MgZn2STeSe (C2) by r²SCAN+D3(BJ) (remark: doubtful: it includes the strain energy of another functional's geometry) -> enthalpy of mixing ΔH_mix from the Imm2 end members MgZn2SSe2 and MgZn2STe2 8.12 meV atom⁻¹